Calculated properties

Task: estimate the optB88-vdW//rev-vdW-DF2 result for the reaction HCN* → CN* + H* on Ir(211) (remark: not checked against measurements).
Answer: reaction energy (each species adsorbed separately) -0.24 eV

Q: What does rev-vdW-DF2//r²SCAN+rVV10 give for the etch step *Al + *OH + HF(g) + NH3(g) → *Al-F + H2O(g) + NH3(g) (HF turning OH into H2O, with NH3 as the proton's relay) on slab of AlN(0001) with H2O on one quarter of the topmost Al atoms and OH on all the others (1.00 nm² cell) (remark: not checked against measurements; other bonds change too; the polar slab has an unscreened field; the surface is metastable, as it has a lower form)?
A: The reaction energy (from the separated reactants to the separated products) is -0.25 eV and the reaction energy (from the separated reactants to the adsorbed products, before desorption) is -1.51 eV.

Q: What does RPBE//r²SCAN+rVV10 give for the reaction SiH2Cl* → SiH* + HCl(g) (elimination from an adsorbed fragment; the group's Cl leaves with one of its own H atoms) at two bonded surface atoms (Si-SiH2Cl and Si-H) on otherwise hydrogen-covered silicon (110) surface (1.25 nm² cell) (remark: not checked against measurements)?
A: The reaction energy (to the separated products) is 2.50 eV, the reaction energy (to the adsorbed products, before desorption) is 2.45 eV and the desorption energy of the gaseous product is 0.04 eV.

Task: estimate the rev-vdW-DF2 result for the reaction C2H5* → C2H4* + H* on Al-terminated Al3Ta(110) (remark: not checked against measurements).
Answer: reaction energy (each species adsorbed separately) 0.79 eV

Task: estimate the RPBE//rev-vdW-DF2 result for the splitting of cyclo[CH(SiCl3)CHCHCHCH] into cyclo[CH(SiCl2)CHCHCHCH] and atomic chlorine on silicon-terminated tetragonal MoSi2(112) (all species adsorbed) (remark: not checked against measurements; the surface itself rearranges).
Answer: reaction energy (each species adsorbed separately) -0.55 eV

Q: What does optB88-vdW//rev-vdW-DF2 give for the reaction N2H4* + Br* → NH2NH* + HBr* on W(110) (remark: not checked against measurements)?
A: The reaction energy (each species adsorbed separately) is 1.14 eV.

Task: estimate the rev-vdW-DF2 result for H2O* → OH* + H* on Mo(110) precovered with 8.0 O/nm² (1.12 nm² cell) (remark: not checked against measurements).
Answer: reaction energy (each species adsorbed separately) -0.85 eV

Task: estimate the RPBE//r²SCAN+rVV10 result for the reaction N-H* + N-SiHCl2* → (N)2SiHCl* + HCl (later ligand exchange; following N-H* + SiHCl3 → N-SiHCl2* + HCl; the grafted Si is bonded to one NH of the surface) on NH2/NH-terminated β-Si3N4(0001) (6.0 NH2 nm⁻², 6.0 NH nm⁻²) (1.50 nm² cell) (remark: not checked against measurements).
Answer: reaction energy (to the separated products) 1.64 eV, reaction energy (to the separated products, at the best site found) 1.14 eV, reaction energy (to the adsorbed products, before desorption) 1.26 eV and desorption energy of the gaseous product 0.39 eV

Q: What does rev-vdW-DF2 give for the reaction ScCp2Cl* + Al* → ScCp2* + AlCl* on Al/Sc-terminated Al3Sc(111) (remark: this method puts whole depositions too far uphill)?
A: The reaction energy (each species adsorbed separately) is 0.07 eV.

Task: estimate the optB88-vdW//rev-vdW-DF2 result for SiCl3F* → SiCl3* + F* on the Si-terminated Mo3Si(110) surface (remark: not checked against measurements).
Answer: reaction energy (each species adsorbed separately) -0.83 eV

Task: estimate the rev-vdW-DF2 result for the reaction Ru(acac)(CO)2* → Ru(acac)(CO)* + CO* on Ru(10-15) (acac: acetylacetonate) (remark: this method puts whole depositions too far uphill).
Answer: reaction energy (each species adsorbed separately) -0.59 eV

Task: estimate the rev-vdW-DF2//r²SCAN+rVV10 result for the etch step (*O)3Si(OH) + HF(g) + HF(g) → (*O)2SiF(OH) + *OH + HF(g) (HF breaking the Si-O back bond, with a second HF as the proton's relay) on amorphous SiO2 with 1.4 free OH per nm² (at the Si that starts bonded to O at 1.62, O at 1.63, O at 1.65 and O at 1.66 Å, whose 1.66 Å bond breaks, 1.45 nm² cell) (remark: not checked against measurements; one patch of a glass that a learned potential made; one site of one small amorphous model; the surface is metastable, as it has a lower form).
Answer: reaction energy (from the separated reactants to the separated products) -1.74 eV, reaction energy (from the separated reactants to the adsorbed products, before desorption) -2.21 eV and desorption energy of the gaseous product 0.46 eV

Q: What does r²SCAN+rVV10 give for the reaction [C4H10N]* + MoCl5 → Cl* + [C4H10N]MoCl4 at a full inhibitor layer of butylamine (bound by BuNH2 → C4H10N* + ½ H2; 5.6 per nm²) on clean TiN (100) facet (1.78 nm² cell) (remark: not checked against measurements; the separated products may be too high)?
A: The reaction energy (from the separated reactants to the separated products) is -1.05 eV.

Q: What does r²SCAN+rVV10//rev-vdW-DF2 give for HCOOH(ads) → CHOH(ads) + O(ads) on Rh(111) at a CO precoverage of 6.0 nm⁻² (1.01 nm² cell) (remark: not checked against measurements; the slab's lower magnetic state isn't used)?
A: The reaction energy (each species adsorbed separately) is 0.50 eV.

Q: What does RPBE//r²SCAN+rVV10 give for the reaction Cl* + H* → HCl(g) (recombinative desorption) at the two atoms of one dimer (Si-Cl and Si-H) on H-precovered Si(001)-(2×1), reaction site excepted, with one As atom as the nearest non-bonded top-layer neighbour of like type (no H on As, 2.36 nm² cell) (remark: not checked against measurements)?
A: The reaction energy (to the separated products) is 2.49 eV, the reaction energy (to the adsorbed products, before desorption) is 2.52 eV and the desorption energy of the gaseous product is -0.03 eV.

Task: estimate the rev-vdW-DF2 result for the reaction Hf(N(CH3)2)(NH3)* → Hf(N(CH3)2)(NH2)* + H* on Hf/N-terminated HfN(100) (remark: this method puts whole depositions too far uphill; the program warned about an electronic state).
Answer: reaction energy (each species adsorbed separately) -1.74 eV